Simulation summary

Rh(Me-amd)(CO)2 adsorbed on Rh(111) precovered with 6.4 CH3 per nm², 1.57 nm² cell, Me-amd: N,N'-dimethylacetamidinate
functional: rev-vdW-DF2
remark: this method missed its lab check on clean surfaces
chemisorption or physisorption energy (negative if bound): -2.50 eV